Calculated properties

Crystal	Space group	Case	Functional	Result	experimental value
DyRh2Si2(103)	P4/nmm	-	DFT (r2SCAN)	work function 4.21 eV	-
ZrOTe	No. 129	-	r2SCAN's bands fitted to HSE06's (with spin-orbit coupling)	band gap of the bands used, in HSE06 with spin-orbit coupling 0.90 eV	-
Pd<sub>2</sub>RhTe<sub>2</sub>	No. 72	-	r2SCAN+rVV10	formation energy -0.39 eV per atom	-
Ta<sub>3</sub>Al	No. 63	-	DFT (r2SCAN)	formation energy -0.19 eV per atom	Ta3Al (phase not stated): formation enthalpy -37.2 kJ/mol (298 K, Knudsen effusion mass spectrometry)
ScSbS<sub>3</sub>	No. 62	-	HSE06+D3	calculated least direct gap 2.12 eV; density 4.02 g/cm³; energy above competing phases -1 meV/atom	-
1T-TiTe2	P-3m1	-	Meep, on r2SCAN+D4	wire-grid extinction ratio at 193 nm 15.6 dB; wire-grid transmittance at 193 nm 30 %	-
Sc5C	R-3m	-	DFT (r2SCAN)	calculated band gap 0.00 eV	-
pyrochlore Cd<sub>2</sub>Ru<sub>2</sub>O<sub>7</sub>	-	(110) slab	DFT (r2SCAN)	surface energy 1.32 J/m²	-
MnCo3Ge2	P-3m1	-	DFT (r2SCAN)	volume 11.7 Å³ per atom	-
epsilon-In<sub>2</sub>S<sub>3</sub>	-	-	r2SCAN+rVV10	formation energy -0.77 eV per atom	In2S3 (I41/amd): formation enthalpy -355.8 kJ/mol (298 K)
TlTaSe<sub>3</sub>	No. 62	-	HSE06+D3	density 8.50 g/cm³; energy above competing phases 9 meV/atom	-
ordered Mg<sub>0.125</sub>Zn<sub>0.875</sub>O	No. 156	-	DFT (r2SCAN)	electronic permittivity 4.04	-